encounter complex in the gas-phase protolytic reaction of GeCl2(OH)2 with H2O yielding GeCl(OH)3 and HCl, singlet state / ωB97X-D3(BJ) / interatomic distance R(Ge-Cl) for the bond cleaved during the reaction: 2.12 angstrom / germanium-chlorine bond order from Mayer analysis for the bond that the reaction breaks: 1.08 / interatomic distance R(H-O) for the bond cleaved during the reaction: 0.97 angstrom / hydrogen-oxygen bond order from Mayer analysis for the bond that the reaction breaks: 0.97 / germanium–oxygen distance for the bond that the reaction forms: 3.43 angstrom / Mayer bond order of the new Ge–O bond made by the reaction: 0.03
encounter complex in the gas-phase protolytic reaction of GeCl3OH with H2O yielding GeCl2(OH)2 and HCl, singlet state / ωB97X-D3(BJ) / interatomic distance R(Ge-Cl) for the bond cleaved during the reaction: 2.13 angstrom / germanium-chlorine bond order from Mayer analysis for the bond that the reaction breaks: 1.05 / interatomic distance R(H-O) for the bond cleaved during the reaction: 0.97 angstrom / hydrogen-oxygen bond order from Mayer analysis for the bond that the reaction breaks: 0.98 / germanium–oxygen distance for the bond that the reaction forms: 3.28 angstrom / Mayer bond order of the new Ge–O bond made by the reaction: 0.06